isolated Cr adatom on the bare InAs(110) surface by r2SCAN+rVV10 (remark: this method missed its lab check on barriers; the adatom is metastable, as it's lower once it enters or rearranges the surface; it may sink or react before it hops; it lies within the top layers, so is no ordinary adatom) => adatom migration barrier for hopping in the most favourable direction 0.380 eV
single Ge atom adsorbed on monolayer 1T-PtSe2 by rev-vdW-DF2 (remark: the same calculation in r2SCAN+rVV10 missed its lab check on barriers) => adatom migration barrier for hopping in the most favourable direction 0.675 eV
Pd single adatom on anatase TiO2 (101), no adsorbates by rev-vdW-DF2 (remark: the same calculation in r2SCAN+rVV10 missed its lab check on barriers) => adatom migration barrier for hopping in the most favourable direction 0.381 eV, hopping barrier in the direction with the second-lowest diffusion barrier 0.447 eV
isolated Co adatom on Ru(0001) with 25% Cr in the top layer by DFT (PBEsol) (remark: not checked against measurements; the added element's arrangement is assumed) => adatom migration barrier for hopping in the most favourable direction 0.402 eV
isolated Co adatom on Rh(111) under 3% biaxial tensile strain by DFT (PBEsol) (remark: not checked against measurements) => adatom migration barrier for hopping in the most favourable direction 0.293 eV
isolated Ni(ads) on biaxially strained Ag(111) (ε = −1.5%, compressive) by DFT (PBEsol) (remark: not checked against measurements) => adatom migration barrier for hopping in the most favourable direction 0.068 eV
a single N adatom on bare NiSi(010), in the setting Pnma, whose b is the shortest axis by rev-vdW-DF2 (remark: the same calculation in r2SCAN+rVV10 missed its lab check on barriers; probably depends on the cell's size; the thin slab distorts; the surface is metastable, as it has a lower form) => adatom migration barrier for hopping in the most favourable direction 1.577 eV, hopping barrier in the direction with the second-lowest diffusion barrier 2.131 eV
isolated Pt(ads) on biaxially strained Al(111) (ε = −3%, compressive) by DFT (PBEsol) (remark: not checked against measurements) => adatom migration barrier for hopping in the most favourable direction 0.092 eV, surface exchange barrier 0.396 eV
single In adatom on Cl-terminated Si(111) (one Cl per surface Si atom) by HSE06//r2SCAN+rVV10 (remark: the same calculation in r2SCAN+rVV10 missed its lab check on barriers; the program warned about an electronic state; may depend on the cell and k-mesh) => adatom migration barrier for hopping in the most favourable direction 0.115 eV
isolated Co adatom on Cu(100) with 25% W in the top layer by DFT (PBEsol) (remark: not checked against measurements; a lower site may have been missed; the adatom is metastable, as it's lower once it enters or rearranges the surface; the adatom is partly embedded, or the surface buckles under it; the added element's arrangement is assumed) => adatom migration barrier for hopping in the most favourable direction 0.643 eV, surface exchange barrier 0.643 eV
Ni adatom on Zr(0001) by RPBE (remark: the same calculation in r2SCAN+rVV10 missed its lab check on barriers; the adatom is metastable, as it's lower once it enters or rearranges the surface; the program warned about an electronic state; the slab's magnetism may be an artefact) => adatom migration barrier for hopping in the most favourable direction 0.195 eV
Os adatom on Ni(111) by r2SCAN+rVV10 (remark: this method missed its lab check on barriers) => adatom migration barrier for hopping in the most favourable direction 0.090 eV
single Fe atom adsorbed on the bare (-111) surface of monoclinic HfO2 by rev-vdW-DF2 (remark: the same calculation in r2SCAN+rVV10 missed its lab check on barriers; the adatom is metastable, as it's lower once it enters or rearranges the surface; it may sink or react before it hops; functionals disagree on its spin) => adatom migration barrier for hopping in the most favourable direction 0.861 eV, hopping barrier in the direction with the second-lowest diffusion barrier 0.885 eV
Na/α-quartz SiO2(0001) (single adatom, bare siloxane-terminated surface) by r2SCAN+rVV10 (remark: this method missed its lab check on barriers; the search for paths was incomplete; a saddle lies slightly off the traced path) => adatom migration barrier for hopping in the most favourable direction 0.079 eV
isolated Na adatom on the bare RuAl(110) surface by RPBE (remark: the same calculation in r2SCAN+rVV10 missed its lab check on barriers) => adatom migration barrier for hopping in the most favourable direction 0.075 eV, hopping barrier in the direction with the second-lowest diffusion barrier 0.125 eV
isolated Ta(ads) on biaxially strained W(110) (ε = −1.5%, compressive) by DFT (PBEsol) (remark: not checked against measurements) => adatom migration barrier for hopping in the most favourable direction 0.727 eV
a single Zn adatom on Pd(111) by DFT (PBEsol) (remark: the same calculation in r2SCAN+rVV10 missed its lab check on barriers) => adatom migration barrier for hopping in the most favourable direction 0.129 eV
Co adatom on Ir(110) by r2SCAN+rVV10 (remark: this method missed its lab check on barriers; the slab's magnetism may be an artefact) => adatom migration barrier for hopping in the most favourable direction 0.660 eV, surface exchange barrier 1.158 eV
Pt adatom on Nb(110) by r2SCAN+rVV10 (remark: this method missed its lab check on barriers) => adatom migration barrier for hopping in the most favourable direction 0.558 eV
lone Ti adatom on biaxially stretched single-layer WS2 (3% tensile strain) by HSE06//r2SCAN+rVV10 (remark: the same calculation in r2SCAN+rVV10 missed its lab check on barriers; the program warned about an electronic state; may depend on the cell and k-mesh) => adatom migration barrier for hopping in the most favourable direction 0.404 eV
a single Cl adatom on Os(0001) by DFT (PBEsol) (remark: the same calculation in r2SCAN+rVV10 missed its lab check on barriers) => adatom migration barrier for hopping in the most favourable direction 0.237 eV
single Ge adatom on fully H-passivated 4H-SiC(0001), one H on every outermost Si atom by HSE06//r2SCAN+rVV10 (remark: the same calculation in r2SCAN+rVV10 missed its lab check on barriers; the adatom is metastable, as it's lower once it enters or rearranges the surface; it may sink or react before it hops; it has partly or wholly broken a bond of the surface; assumes that the spin changes freely along the path) => adatom migration barrier for hopping in the most favourable direction 1.016 eV
Cr_1 on monolayer MoSe2 by rev-vdW-DF2 (remark: the same calculation in r2SCAN+rVV10 missed its lab check on barriers; a closer site of lower spin may have been missed) => adatom migration barrier for hopping in the most favourable direction 0.217 eV
isolated Ti(ads) on biaxially strained Au(111) (ε = −1.5%, compressive) by r2SCAN+rVV10 (remark: not checked against measurements; the adatom is metastable, as it's lower once it enters or rearranges the surface) => adatom migration barrier for hopping in the most favourable direction 0.025 eV, surface exchange barrier 0.364 eV